{"formula": "short-circuited capacitor of tetragonal P4mm PbZr₀.₅Ti₀.₅O₃(001) with Ir-terminated IrAl(001) electrodes", "case": "17 cation planes thick, ending in PbO, ordered alloy, CsCl-type IrAl strained to fit the film, abrupt single-domain model, planes counted from the interface that the polarization points away from", "xc": "r²SCAN+rVV10", "remark": "not checked against measurements; the electrode is strained by up to 5.7%", "average atoms-in-molecules (AIM) charge per cation in cation layer 13 [e]": 1.40, "average atoms-in-molecules (AIM) charge per cation in cation layer 14 [e]": 2.45, "average atoms-in-molecules (AIM) charge per cation in cation layer 15 [e]": 1.40, "average atoms-in-molecules (AIM) charge per cation in cation layer 16 [e]": 2.45, "average atoms-in-molecules (AIM) charge per cation in cation layer 17 [e]": 1.02}
{"formula": "short-circuited Pt(001)/BaTiO₃(001)/Pt(001) capacitor with a tetragonal P4mm film", "case": "17 cation planes thick, ending in TiO2, fcc Pt strained to fit the film, abrupt single-domain model, with Sn in place of all the outermost cations at its top interface, polarized toward the top interface, planes counted from the interface that the polarization points away from", "xc": "r²SCAN+rVV10", "remark": "not checked against measurements", "average atoms-in-molecules (AIM) charge per cation in cation layer 13 [e]": 2.28, "average atoms-in-molecules (AIM) charge per cation in cation layer 14 [e]": 1.57, "average atoms-in-molecules (AIM) charge per cation in cation layer 15 [e]": 2.27, "average atoms-in-molecules (AIM) charge per cation in cation layer 16 [e]": 1.58, "average atoms-in-molecules (AIM) charge per cation in cation layer 17 [e]": 2.26}